Simulation summary

V_C near the polar-face nitrided SiO2–4H-SiC interface, 3.8 Å into the 4H-SiC from interface 1, the Si face, (0001), of 4H-SiC against nitrided SiO2, at a site bonded to 4 Si / HSE06 (remark: one site in one model; a metastable level; this method missed its lab check; includes rebonding) / vertical transition level for charge 0 to -1 above the VBM of 4H-SiC 3.23 eV / E_relax after vertical transition (0 → -1) 0.55 eV / vertical transition level for charge -1 to 0 above the VBM of 4H-SiC 1.84 eV / E_relax after vertical transition (-1 → 0) 0.83 eV / mass-weighted displacement ΔQ between charge states 0 and -1 2.8 amu^½ Å